1. pristine W(110), reaction Si(OH)(OtBu)3 → Si(OtBu)3* + OH* (Si(OH)(OtBu)3 = tris(tert-butoxy)(hydroxy)silane) at a full inhibitor layer of butanethiol (bound by BuSH → C4H9S* + ½ H2; 6.1 per nm²), less one molecule per cell,, cell footprint 1.48 nm², gas pressure set to 10 Pa: transition-state theory on r²SCAN+rVV10 (remark: not checked against measurements; a surface atom is drawn up, over an unknown barrier; from a constrained structure, not a true saddle; its electronic state is in doubt; the final products' energy is unknown; the reference layer relaxed to a lower form; with estimated vibrations) log10 of the site-normalized net reaction rate in s⁻¹ at 150 °C, with competing channels neglected -83.3, log10 of the site-normalized net reaction rate in s⁻¹ at 250 °C, with competing channels neglected -68.2, log10 of the site-normalized net reaction rate in s⁻¹ at 350 °C, with competing channels neglected -57.9
2. m-HfO$_{2}$($\bar{1}$11) with surface hydroxyls present as bridging OH (2.3 nm⁻²) and terminal OH (2.3 nm⁻²), reaction O-[C3H9Si]* + MoO2Cl2 → O-MoOCl2(O[C3H9Si])* at a full inhibitor layer of (dimethylamino)trimethylsilane (bound by SiMe3(NMe2) + H* → SiC3H9* + C2H7N; 3.1 per nm²), less one molecule per cell,, cell footprint 1.31 nm², gas pressure set to 10 Pa: transition-state theory on optB88-vdW//r²SCAN+rVV10 (remark: not checked against measurements; a higher saddle may lie on the way; the product can fall back, so it assumes a further step that takes 1 s; the reference layer relaxed to a lower form; with estimated vibrations) log10 of the site-normalized net reaction rate in s⁻¹ at 250 °C, with competing channels neglected 0.8, log10 of the site-normalized net reaction rate in s⁻¹ at 400 °C, with competing channels neglected -0.1, log10 of the site-normalized net reaction rate in s⁻¹ at 550 °C, with competing channels neglected -2.4
3. bare Cu(111), reaction Ru(PhEt)(Et-chd) → Ru(Et-chd)* + PhEt* (Ru(PhEt)(Et-chd) = (1-ethyl-1,4-cyclohexadiene)(ethylbenzene)ruthenium) at a full inhibitor layer of 3-hexyne (bound by hexyne → C6H9* + ½ H2; 2.7 per nm²), less one molecule per cell,, 1.48 nm² cell, gas at 10 Pa: transition-state theory on rev-vdW-DF2//r²SCAN+rVV10 (remark: not checked against measurements; a by-product's leaving isn't counted; from a constrained structure, not a true saddle; the inhibitors move aside, over an unknown barrier; the product can fall back, so it assumes a further step that takes 1 s; with estimated vibrations) log10 of the site-normalized net reaction rate in s⁻¹ at 150 °C, with competing channels neglected -12.7, log10 of the site-normalized net reaction rate in s⁻¹ at 250 °C, with competing channels neglected -12.6, log10 of the site-normalized net reaction rate in s⁻¹ at 350 °C, with competing channels neglected -12.5
4. pristine Ru(0001), reaction Ru(EtCp)2 → C14H17Ru* + H* (by C-H scission; Ru(EtCp)2 = bis(ethylcyclopentadienyl)ruthenium) at a full inhibitor layer of octylphosphonic acid (bound by OctPO3H2 → PC8H18O3* + ½ H2; 5.7 per nm²), cell footprint 1.57 nm², gas pressure set to 10 Pa: transition-state theory on optB88-vdW//r²SCAN+rVV10 (remark: not checked against measurements; a structure isn't fully relaxed; a surface atom is drawn up, over an unknown barrier; from a constrained structure, not a true saddle; the final products' energy is unknown; with estimated vibrations) log10 of the site-normalized net reaction rate in s⁻¹ at 150 °C, with competing channels neglected -137.6, log10 of the site-normalized net reaction rate in s⁻¹ at 250 °C, with competing channels neglected -111.6, log10 of the site-normalized net reaction rate in s⁻¹ at 350 °C, with competing channels neglected -93.9
5. bare TiN(100), reaction Hf(MeCp)2Me2 → Hf(MeCp)2Me* + Me* (Hf(MeCp)2Me2 = dimethylbis(methylcyclopentadienyl)hafnium), 1.78 nm² cell, gas at 10 Pa: transition-state theory on r²SCAN+rVV10 (remark: this method missed its lab check on sticking probabilities; from a constrained structure, not a true saddle; its electronic state is in doubt; the product can fall back, so it assumes a further step that takes 1 s; with estimated vibrations) log10 of the site-normalized net reaction rate in s⁻¹ at 150 °C, with competing channels neglected -5.0, log10 of the site-normalized net reaction rate in s⁻¹ at 250 °C, with competing channels neglected -7.0, log10 of the site-normalized net reaction rate in s⁻¹ at 350 °C, with competing channels neglected -8.3, log10 of the site-normalized net reaction rate in s⁻¹ at 450 °C, with competing channels neglected -9.3
6. amorphous SiO$_{2}$ film surface with an areal OH density of 4.1/nm², reaction O-H* + Ru(EtCp)2 → O-Ru(EtCp)* + EtCpH (Ru(EtCp)2 = bis(ethylcyclopentadienyl)ruthenium) at a full inhibitor layer of acetic acid (bound by AcOH + OH* → C2H3O2* + H2O; 3.4 per nm²), less one molecule per cell,, cell footprint 1.45 nm², gas pressure set to 10 Pa: transition-state theory on rev-vdW-DF2//r²SCAN+rVV10 (remark: not checked against measurements; one patch of a glass that a learned potential made; the slab has a lower form; with estimated vibrations) log10 of the site-normalized net reaction rate in s⁻¹ at 150 °C, with competing channels neglected -18.9
7. Si(100)-(2×1), with one NH2 and one H on each dimer, and every NH2 on the same side of the row, reaction [C4H9S]* + MoO2Cl2 → Cl* + [C4H9S]MoO2Cl at a full inhibitor layer of butanethiol (bound by BuSH + NH2* → C4H9S* + NH3; 3.4 per nm²), 1.18 nm² cell, gas at 10 Pa: transition-state theory on r²SCAN+rVV10 (remark: not checked against measurements; an unconfirmed saddle; with estimated vibrations) log10 of the site-normalized net reaction rate in s⁻¹ at 250 °C, with competing channels neglected -11.3, log10 of the site-normalized net reaction rate in s⁻¹ at 400 °C, with competing channels neglected -9.3, log10 of the site-normalized net reaction rate in s⁻¹ at 550 °C, with competing channels neglected -8.0